Simulation summary

- diamond cubic Si (space group Fd-3m), Mn on Si's site, net spin 3 μB at charge 0 and 4 μB at charge -1: HSE06 + one-dimensional multiphonon theory (remark: may be a broken-symmetry spin state; from an extrapolated curve; other routes probably dominate; such values missed their lab check badly, and real capture can be far faster) direct nonradiative multiphonon hole capture cross section at T = 150 K, initial charge state -1 3.6e-24 cm², direct nonradiative multiphonon hole capture cross section at T = 450 K, initial charge state -1 1.4e-19 cm², hole trapping coefficient at 300 K via direct multiphonon emission, trap charge state -1 prior to capture 4e-14 cm³/s, activation energy of the hole capture cross section near 300 K for charge state -1 0.26 eV
- 4H-carborundum, iron interstitial, μ_tot(q = +1) = 3 μB, μ_tot(q = 0) = 2 μB, q = +1 in a metastable atomic configuration: HSE06 + one-dimensional multiphonon theory (remark: from an extrapolated curve; other routes probably dominate; such values missed their lab check badly, and real capture can be far faster) direct nonradiative multiphonon hole capture cross section at T = 150 K, initial charge state 0 4.8e-23 cm², direct nonradiative multiphonon hole capture cross section at T = 450 K, initial charge state 0 1.9e-22 cm², hole trapping coefficient at 300 K via direct multiphonon emission, trap charge state 0 prior to capture 6.7e-16 cm³/s, activation energy of the hole capture cross section near 300 K for charge state 0 0.04 eV